[r2SCAN meta-GGA] InGaZnO4 (amorphous, quench rate = 270 K/ps), In atom (bonded to 6 O; 3.59 Å from the defect) at an O vacancy holding one H (charge +1; as H on metal; the missing O was bonded to 2 In, 1 Ga and 1 Zn; nearest metals Ga at 1.8 Å, In at 2.2 Å, In at 2.3 Å, Zn at 2.4 Å and In at 3.6 Å) (remark: such values missed their lab check, which had only other elements; a learned potential made the glass): ¹¹⁵In C_Q = 98 MHz, EFG asymmetry parameter η = 0.74
[HSE06-D3(BJ)//r²SCAN+rVV10] Si3N4 (amorphous, surface F: 4.3 nm⁻², surface NH: 4.3 nm⁻²), etch step (*N)SiF3 + H2O(g) → *NH + SiF3(OH)(g) (H2O breaking the last Si-N back bond; once the site has reacted with 2 HF), Si center with bond distances of 1.57, 1.57 and 1.58 Å to F and 1.68 Å to N before reaction, 1.68 Å bond cleaved, 1.16 nm² simulation cell (remark: not checked against measurements; one patch of a glass that a learned potential made; one site of one small amorphous model; the reference surface relaxed to a lower form; the surface is metastable, as it has a lower form): energy change on adsorption of the intact reactant (negative if bound) = -0.65 eV, energy of the separated products relative to the separated reactants for the best site found = 0.05 eV
[r²SCAN molecular dynamics] bare Cu(111), one impact of a neutral 50 eV Ar atom, incident along the normal, on a line that passes 0.71 Å from Cu at the top and 1.90 Å from Cu at the top, slab at 0 K, depths below the host's highest atom, negative above it (remark: one trajectory, not a mean): lattice kinetic energy of the slab at time 160.7 fs = 12.93 eV
[r2SCAN meta-GGA] β-Ga2O3 (space group C2/m) doped with 3.2×10²¹ cm⁻³ Zr (8.33% substitution on the Ga sublattice), uncharged dopants in a regular array, each next to 6 oxygen atoms, r2SCAN lattice as before doping, SOC ignored (remark: not checked against measurements): rms electron–defect scattering matrix element of the dopant multiplied by supercell volume Ω, for q = 0.87 Å⁻¹ at 1.74 eV from the conduction band edge = 23 eV Å³
[PBE0-D3(BJ)//ωB97X-D3(BJ)] gas-phase ion-pair formation e⁻ + GaCl3(py) → GaCl2(py)⁺ + Cl⁻ + e⁻, py: pyridine (remark: not checked against measurements): thermochemical threshold at 0 K = 6.96 eV
[RPBE on r²SCAN geometries] Ir-for-Ta substitution in amorphous TaC, averaged over the different sites (remark: not checked against measurements; a learned potential made the glass; some hops don't start from their lowest state; sites were chosen for an easy hop of the host's atom): jump barrier into an adjacent tantalum vacancy = 0.65 eV
[CCSD(T)//ωB97X-D3(BJ)] the gas-phase dissociative electron attachment e⁻ + CClI → CCl + I⁻ (remark: not checked against measurements): thermochemical threshold at 0 K = -1.04 eV
[ωB97M-V//ωB97X-D3(BJ)] gaseous Co(CO)2(NO)(NH3), name: amminedicarbonyl(nitrosyl)cobalt (remark: spin-contaminated): contribution of cobalt 3d atomic orbitals to the molecular orbital that loses an electron on vertical ionization = 47 %, contribution of nitrogen 2p atomic orbitals to the molecular orbital that loses an electron on vertical ionization = 24 %, contribution of oxygen 2p atomic orbitals to the molecular orbital that loses an electron on vertical ionization = 20 %, contribution of carbon 2p atomic orbitals to the molecular orbital that loses an electron on vertical ionization = 4 %, r_rms of the orbital vacated on vertical ionisation = 1.6 angstrom
[r²SCAN+rVV10] H-covered Si(111) with one adatom bound to each topmost Si, etch step (*Si)SiH2Cl → *SiCl + SiH2(g) (SiH2 leaving), 1.15 nm² supercell (remark: its k-points omit Γ, so the gap may be too wide; the saddle covers only part of the step; the saddle may be that of another motion): calculated E_gap (thin slab, incl. surface states, TS) = 1.15 eV
[r²SCAN + Boltzmann transport with a constant mean free path] SrPd5 in P6/mmm, #191, geometry optimized at the r²SCAN level (remark: this method missed its lab check; the mean Hall coefficient's sign depends on the scattering that is assumed; the bands' parts of the mean Hall coefficient nearly cancel, so unequal scattering could change even its sign): ordinary Hall effect (OHE) coefficient in a weak a-axis magnetic field at 295 K (negative for electrons) = 0.270 ×10⁻¹⁰ m³/C, normal Hall coefficient at 295 K in a weak magnetic field parallel to c (negative for n-type conduction) = 2.12 ×10⁻¹⁰ m³/C, directional mean of the ordinary Hall coefficient for ωcτ ≪ 1 at 295 K (RH < 0 for electrons) = 0.887 ×10⁻¹⁰ m³/C
[ωB97M-V//ωB97X-D3(BJ)] gas-phase dissociation BMeI2⁻ → BMeI + I⁻ (remark: not checked against measurements): dissociation energy (T = 0 K) = 1.26 eV
[r²SCAN+rVV10] phosphosilicate glass (P/Si molar ratio 0.125, simulated as Si32P4O74), reaction Si-O + H2O → Si-OH + H-O of one molecule with one Si-O bond, single typical site, bond length 1.62 Å, target Si coordination: 4 O, leaving O coordination: 2 Si, bond angle at O: 148°, molecule alongside but not yet reacted (remark: the glass is a bond-switching model): Bader charge on the attacked Si atom = 3.28 e, leaving O Bader charge = -1.64 e, AIM charge on the oxygen atom from the reactant molecule = -1.26 e, Bader charge on the transferred H atom = 0.63 e
[PBEsol ΔSCF on r²SCAN+rVV10 geometries] am-SiO2 with a surface concentration of 4.1 Si-CH3 moieties per nm², S atom (in a molecule with no bond to the surface; bonded to H and C) of intact adsorbed PhSH, surface concentration Γ = 0.69 nm⁻² (remark: its lab check passed, but had no case like this; one small patch, and a learned potential made the glass): EB(S 2p3/2) (adsorbate-free surface E_vac = 0, calibrated to one experimental line) = 168.30 eV
[r2SCAN meta-GGA] one Sr interstitial in organosilicate glass (SiCOH) with one CH3 per Si, q = +1, midgap Fermi level, mean over the most stable site in each supercell (remark: not checked against measurements; the glass is a bond-switching model): formation energy in the Sr-rich limit (bulk Sr reference) = -0.03 eV, solution energy relative to an isolated Sr atom = -1.86 eV
[ωB97X-D3(BJ)] gaseous Ni(CO)2(NH3), name: amminedicarbonylnickel: Ni(center)–C(ligand) distance = 1.764 angstrom, nickel–nitrogen distance = 2.062 angstrom, θ(C–Ni–C) = 120 deg, carbon–nickel–nitrogen angle = 120 deg
[r²SCAN+rVV10//rev-vdW-DF2] reaction Me-amd* → CH3NC(CH3)NCH2* + H* on Al/Sc-terminated Al3Sc(111), Me-amd: N,N'-dimethylacetamidinate (remark: not checked against measurements): ΔrE for separately adsorbed species = -0.15 eV
[ωB97M-V//ωB97X-D3(BJ)] IrFCl3⁻(g) → IrCl3(g) + F⁻(g) (remark: not checked against measurements): dissociation energy (T = 0 K) = 4.41 eV
[ωB97X-D3(BJ)] gaseous WH2Cl4⁻, doublet, anion of: tetrachlorodihydridotungsten: W(center)–H(ligand) distance = 1.666 angstrom, minimum center–ligand bond length r(W–Cl) = 2.344 angstrom, maximum W–Cl distance (central atom to ligand) = 2.357 angstrom, θ_min(Cl–W–Cl) = 90 deg, largest Cl–W–Cl bond angle = 179 deg, minimum Cl-W-H angle = 80 deg
[HSE06 ΔSCF on r²SCAN geometries] a-In-Ga-O (cation ratio In:Ga = 1:1), O atom (neighbours Ga at 1.93 Å (which has 5 O), In at 2.18 Å (6 O), In at 2.19 Å (7 O), In at 2.36 Å (6 O); 2.48 Å from the defect) at interstitial H (charge -1; as H on metal; nearest metals Ga at 1.7 Å, In at 2.0 Å, Ga at 2.7 Å, In at 3.3 Å and In at 3.3 Å) (remark: not checked against measurements; a learned potential made the glass; usually not the lowest form at this charge; without the cell's charged background, about 0.2 eV higher per unit of positive charge): O 1s core-level shift (CLS) from the mean O binding energy in the pristine film = -0.80 eV
[r²SCAN+rVV10] clean (-111)-oriented monoclinic ZrO2 surface, N atom (in C6H18N3Zr; bonded to 2 C and Zr) of reacted Zr(NMe2)4 (split into C6H18N3Zr (on O and Zr) and C2H6N (on Zr)), surface concentration Γ = 0.75 nm⁻² (remark: other products may be lower): d(N–C) = 1.45 angstrom, d(N–Zr) = 2.06 angstrom, vertical offset Δz from the highest non-H atom of the pre-adsorption surface = 3.0 angstrom
[r²SCAN-D4/SMD//B3LYP-D4] aqueous-phase attack of the OH⁻ ion that cleaves the Si–N bond of Si(OH)3-NH2 (a cluster representing silicon nitride), 4 additional explicit H₂O, etchant at 1 mol L⁻¹, associative reaction path (remark: this method missed its lab check): G(reactant complex) − G(separated reactants) at 25 °C = -13.9 kJ/mol, Gibbs free energy difference ΔG at 25 °C of transition state 1 (Si-O formation accompanied by H transfer) with respect to the sum of the isolated reactants = 39.5 kJ/mol, Gibbs free energy at 25 °C of adduct intermediate Int1 referenced to the infinitely separated reactants = 8.9 kJ/mol, ΔG‡(TS2, H transfer) measured from the separated reactants at 25 °C = 20.4 kJ/mol, Gibbs free energy of the second intermediate (adduct) relative to the separated reactants at 25 °C = -6.3 kJ/mol, Int3 adduct free energy vs. free reactants (25 °C) = -15.2 kJ/mol
[r²SCAN+rVV10//rev-vdW-DF2] C2H2 adsorbed on Ru(0001) already carrying 3.9 O adatoms per square nanometre, 1.02 nm² surface supercell (remark: the same calculation in rev-vdW-DF2 missed its lab check on clean surfaces): adsorption energy (negative values indicate binding) = -2.88 eV, coverage-induced change in adsorption energy from the clean surface (positive if weaker) = 0.61 eV
[HSE06 hybrid DFT] N vacancy close to the Al0.25Ga0.75N(0001)/Al2O3 interface, depth 1.5 Å in Al0.25Ga0.75N from interface 1 (Ga-polar (0001) Al0.25Ga0.75N/Al2O3), site with 1 Al and 3 Ga neighbours (remark: one site in one model; the defect moves or rebonds away from this site; this method missed its lab check): effective correlation energy U_eff at charge state 0 = -0.84 eV
[ωB97M-V//ωB97X-D3(BJ)] gas-phase dissociation SiMe(NC4H8)⁺ → SiMe⁺ + NC4H8, ligand: pyrrolidino (remark: not checked against measurements): dissociation energy (T = 0 K) = 3.33 eV